harmonic transition-state theory on r²SCAN+rVV10//rev-vdW-DF2 run on the reaction Ti(CH3CH(CH2)CH3)(N(CH3)2)2Cl* + H* → Ti(N(CH3)2)2Cl* + CH3CH(CH3)CH3* on Al-terminated γ-TiAl(110) (remark: the same calculation in rev-vdW-DF2 missed its lab check on barriers; the slab's lower magnetic state isn't used) finished: log10 of the forward rate coefficient in s⁻¹ per surface site at 200 °C, for unit coverages of the reactants = 3.0, log10 of the forward rate coefficient in s⁻¹ per surface site at 300 °C, for unit coverages of the reactants = 4.8, log10 of the forward rate coefficient in s⁻¹ per surface site at 400 °C, for unit coverages of the reactants = 6.1, log10 k_b (s⁻¹ per site, unit coverages) at 300 °C = -1.8
r²SCAN+rVV10 run on the 180° domain wall on (100) in polar orthorhombic (Pca21) HfO2, with the tetragonal pattern reversed and the polar layers in register, at +1% biaxial strain across the polar axis (remark: not checked against measurements) finished: domain wall energy = 306.9 mJ/m², barrier for the whole domain wall to move one step, with oxygen crossing the cation plane = 25.3 mJ/m², field that removes the barrier for the whole wall to move at 0 K (with oxygen crossing the cation plane) = 2.4 MV/cm, wall polarization change ΔP, with oxygen crossing the cation layer = 138.1 μC cm⁻², expansion normal to the domain wall = -7 pm
transition-state theory on rev-vdW-DF2//r²SCAN+rVV10 run on methylated a-SiO2 (SiOCH model) with 2.8 Si-CH3 and 1.4 OH per nm², reaction [C2H2O2]H* + RuO4 → [C2H2O2]ORuO2(OH)* at a full inhibitor layer of acetic acid (bound by AcOH + OH* → C2H3O2* + H2O; 0.7 per nm²), supercell area 1.45 nm², p_gas = 10 Pa (remark: not checked against measurements; one patch of a glass that a learned potential made; the product can fall back, so it assumes a further step that takes 1 s; the slab may have a lower form; with estimated vibrations) finished: lg(r_net / s⁻¹) per site, competing pathways excluded, T = 150 °C = -10.2, lg(r_net / s⁻¹) per site, competing pathways excluded, T = 250 °C = -8.7, lg(r_net / s⁻¹) per site, competing pathways excluded, T = 350 °C = -9.2
transition-state theory on HSE06-D3(BJ)//r²SCAN+rVV10 run on β-Si3N4(0001) with mixed OH/NH termination (6.0 and 6.0 groups per nm², respectively), reaction O-H* + MoO2(acac)2 → O-MoO2(acac)* + Hacac (MoO2(acac)2 = bis(acetylacetonato)dioxomolybdenum), supercell area 1.50 nm², p_gas = 10 Pa (remark: not checked against measurements; the slab has a lower form) finished: −k_B d ln k_des/d(1/T) of the gaseous product at 250 °C = 0.47 eV, log10 k_des (k_des in s⁻¹) for the gaseous product at 250 °C = 13.0
r²SCAN-D4/SMD//B3LYP-D4 with no outer waters run on aqueous conversion of [In(HO2)(H2O)5]²⁺ (octahedral, singlet, ligand bound by 1 O, protonated at O) to [In(HO2)(H2O)6]²⁺ (capped octahedral, singlet, ligand bound by 1 O, protonated at O), balanced by liquid water; ligand, in any protonation state: peroxide (remark: not checked against measurements) finished: ΔG⦵ at 25 °C = 9.6 kJ mol⁻¹
r2SCAN meta-GGA run on wurtzite AlN with Sc on 25% of the cation sites, (0001) film at +3% biaxial strain, one quasi-random Al36Sc12N48 cell (remark: the same calculation in r2SCAN+rVV10 missed its lab check) finished: thickness-mode electromechanical coupling coefficient kt² = 30.1 %
r²SCAN ΔSCF on r²SCAN+rVV10 geometries run on Si0.5Ge0.5(100) with all dimers as OH–Si–Ge–H, alternating in orientation along the row, O atom (in C5H8O2; bonded to H and C; donating an H bond to O) of reacted acetylacetone (enol) (inserted into a surface Ge-Si bond), 0.82 nm⁻² coverage (remark: not checked against measurements; one random arrangement of the alloy; other products may be lower) finished: core-level O 1s binding-energy shift (relative to O bonded to H and C in gaseous Hacac) = -1.35 eV, initial-state part of the O 1s shift (relative to O bonded to H and C in gaseous Hacac) = -0.09 eV, final-state (screening) part of the O 1s shift (relative to O bonded to H and C in gaseous Hacac) = -1.26 eV
PBEsol on r²SCAN geometries run on Al3Sc (scandium trialuminide) in Pm-3m, sodium impurity atoms dissolved, rich conditions defined by equilibrium with the elemental solids or by vacancy formation energies falling to zero, other intermetallic or compound phases disregarded (remark: the same calculation in r2SCAN missed its lab check) finished: equilibrium activation energy Q for diffusion via Al vacancies in the Al-rich limit, measured from its lowest-energy site = 3.61 eV, Q (V_Al mechanism, equilibrium, Sc-rich, from the most stable site) = 1.93 eV
r²SCAN+rVV10 run on Lu-doped rocksalt AlN with 33.3% of the cation sites substituted, zero external stress, random alloy modelled by one Al32Lu16N48 SQS (remark: not checked against measurements) finished: a-axis lattice constant = 4.333 angstrom
CCSD(T)//ωB97X-D3(BJ) run on gas-phase ion-pair dissociation e⁻ + WH5 → WH4⁺ + H⁻ + e⁻ (remark: not checked against measurements) finished: E_th (thermochemical, 0 K) = 10.55 eV
r2SCAN meta-GGA run on 3C-SiC (space group F-43m) with 1.56% of the Si atoms replaced by As (7.6×10²⁰ cm⁻³), periodic charge-neutral doping, pristine r2SCAN lattice constants, SOC not included (remark: the same calculation in HSE06 missed its lab check) finished: Fermi level position with respect to the valence band edge (E_F − E_v) = 2.126 eV, optical m* for n-type carriers = 0.346 m_0, Drude plasma frequency = 1.74 eV
r²SCAN+rVV10//rev-vdW-DF2 run on the reaction AlCpCl* → Al(Cp)* + Cl* on Al-terminated θ-CuAl2(001) (remark: the same calculation in rev-vdW-DF2 missed its lab check) finished: forward activation barrier from the adsorbed reactant = 0.46 eV
r²SCAN+rVV10 run on hydroxylated m-ZrO2(-111) surface (4.5 bridging OH/nm²), reaction O-H* + butanal → O-(butanal·H)*, 1.33 nm² periodic slab model finished: length of the new H-O bond in the product = 1.00 angstrom, length of the new C-O bond in the product = 1.43 angstrom
rev-vdW-DF2 run on ruthenium (0001) substrate carrying an adsorbed layer of atomic hydrogen, periodic surface cell of 1.02 square nanometres finished: mean formation energy per adsorbate at 1.0 per nm², against H2(g) = -0.62 eV, mean formation energy per adsorbate at 3.9 per nm², against H2(g) = -0.62 eV, mean formation energy per adsorbate at 7.9 per nm², against H2(g) = -0.59 eV, mean formation energy per adsorbate at 9.8 per nm², against H2(g) = -0.58 eV, mean formation energy per adsorbate at 11.8 per nm², against H2(g) = -0.58 eV, mean formation energy per adsorbate at 13.8 per nm², against H2(g) = -0.57 eV
DFT (PBEsol) run on Ru substituting for Al at the Σ3 (111)[1-10] symmetric tilt grain boundary in CsCl-type RuAl, one antisite atom per 0.62 nm² (remark: not checked against measurements; the fracture surfaces are metastable) finished: Rice-Wang change in work of separation per antisite atom, with the antisite atom at its most stable site on either fracture surface (negative = embrittling) = 0.06 eV
one-shot HSE06 on r²SCAN+rVV10 orbitals and geometries run on freestanding Hf0.5Zr0.5O2 membrane with (111) faces and 5 cation layers, derived from the polar oIII polymorph (Pca2_1), polarization along the c axis, alternating Hf/Zr layers, per 45 Å² surface cell: 1 adsorbed H2O per side, 1 H⁺ moved from the positive to the negative side (remark: not checked against measurements; sensitive to the arrangement of H; the k-mesh can miss a band edge) finished: ionization potential of the positively poled surface = 7.35 eV, ionization energy (IE) at the face with negative polarization charge = 6.66 eV, EA (positive polar face) = 1.99 eV, electron affinity (negative polarization face) = 1.31 eV, computed band gap (counting any surface states) = 5.35 eV
harmonic transition-state theory on rev-vdW-DF2 run on elementary step *Ti(NH3)F4 → *Ti(NH2)(HF)F3 on the N/Ti-terminated (100) surface of TiN (remark: this method missed its lab check on barriers) finished: log10(k_1/s⁻¹), forward step, T = 200 °C = -2.6, log10(k_1/s⁻¹), forward step, T = 300 °C = 0.0, log10(k_1/s⁻¹), forward step, T = 400 °C = 1.9, log10 k_b(300 °C) in s⁻¹, backward reaction = 11.8
r²SCAN+rVV10 run on CF4* on hexagonal La2O3(0001) hydroxylated to 10.0 OH per nm², undissociated, 0.83 molecules/nm² (remark: not checked against measurements; one of several forms of this termination; the surface is metastable, as it has a lower form) finished: adsorption energy E_ads (negative = exothermic) = -0.30 eV
r²SCAN with half a core hole run on amorphous InGaZnO4, O atom (neighbours Zn at 1.94 Å (which has 4 O), In at 2.07 Å (6 O), In at 2.18 Å (6 O), In at 2.34 Å (6 O); 3.59 Å from the defect) at an O vacancy (charge +2; the missing O was bonded to 2 Ga and 1 Zn; nearest metals Zn at 1.9 Å, Ga at 2.1 Å, Ga at 2.7 Å, In at 3.6 Å and Ga at 3.8 Å), 1 eV broadening, energy scale calibrated to ZnO's measured peak (remark: not checked against measurements; a learned potential made the glass; includes a lasting rearrangement of the glass) finished: O K-edge absorption cross section at the 1st of 3 peaks = 1.02 Mb, oxygen K-edge photoabsorption cross section at peak 2 of 3 = 1.15 Mb, O K-edge NEXAFS cross section at the 3rd of 3 maxima = 0.90 Mb
LAK on r²SCAN geometries run on amorphous In-Ga-Zn oxide (In:Ga:Zn = 1:1:2), Zn atom (bonded to 4 O at 1.95 to 2.03 Å), defect-free, quenched sample 5 (remark: such values missed their lab check; a learned potential made the glass; the sign means little, as η is near 1) finished: ⁶⁷Zn quadrupole coupling constant (C_Q) = 8.4 MHz
DD-PBE0 on HSE06 geometries run on diamond cubic silicon, Cr–B complex (Cr_i–B_Si), charge +1, spin 2, about Cs symmetry, nucleus: Si with 1 B at 2.09 Å and 3 Si at 2.39 Å, 4.32 Å from the atom with the most spin finished: spin density integrated over the atom's Voronoi cell = 0.013 electrons
HISS run on Ge on Si's site with added H near the interface of amorphous SiO2 on amorphous InGaZnO4 (model 2), 2.5 Å into the amorphous SiO2 from interface 1 (remark: one site in one model; not checked against measurements) finished: E_reaction (passivation, H2 reservoir) at E_F = E_midgap of amorphous InGaZnO4, negative for exothermic = -1.57 eV
B3LYP-D4/C-PCM run on first transition state for Si–O bond cleavage in Si(OSiH3)2Cl-OSiH3 (SiO2 cluster model) by H3PO4 in water, 3 further explicit waters, etchant at 1 mol/L, associative path; at this point: Si-O forms finished: d(Si–O) for the bond to the leaving group = 1.613 angstrom, magnitude of the imaginary wavenumber = 125 cm-1, silicon–oxygen separation along the forming bond = 2.262 angstrom, angle between the incoming and leaving groups at the reaction center = 81 deg
ωB97M-V//ωB97X-D3(BJ) run on gaseous BiPh2, name: diphenylbismuth finished: ΔE for cation relaxation from the neutral equilibrium structure = -0.11 eV, change in anion energy upon geometry optimization from the neutral structure = -0.04 eV